Compound, System, Theory, Remark, Hirshfeld charge of the S atom (in the fourth atomic layer (under a dimer row)) [e], Hirshfeld charge of the S atom (in the sixth atomic layer) [e], Hirshfeld charge of the S atom (in the ninth atomic layer) [e]
hydrogen-terminated Si(001)-2×1 surface with an in-plane strain of −3.0%, "neutral S atom on Si's site, 2.22 nm² cell", r2SCAN+rVV10, a carrier lies partly on the slab's underside, 0.05, 0.04, 0.04